Compound, Space group, Case, Theory, Bader charge of Sn (mean over 2 atoms 3.9 Å from the defect's centre) [e], Bader charge of O (mean over 2 atoms 4.1 Å from the defect's centre) [e], Bader charge of Sn (mean over 3 atoms 4.7 Å from the defect's centre) [e], Bader charge of O (one atom 4.9 Å from the defect's centre) [e], Bader charge of Sn (one atom 5.4 Å from the defect's centre) [e], Bader charge of Sn (one atom 5.5 Å from the defect's centre) [e]
α-stannous oxide, P4/nmm, "pair made of a sodium-for-tin substitution and an oxygen vacancy defect, q = +1", r2SCAN, 1.31, -1.31, 1.31, -1.32, 1.32, 1.31